Simulation summary

amorphous SiO2 with 4.1×10¹⁴ OH/cm², dicarbonyl(cyclopentadienyl)(ethyl)ruthenium adsorbed, 1.45 nm² supercell by ωB97M-V//r2SCAN+rVV10 (remark: not checked against measurements; one patch of a glass that a learned potential made; the slab has a lower form) → molecular adsorption energy (negative if bound) -1.03 eV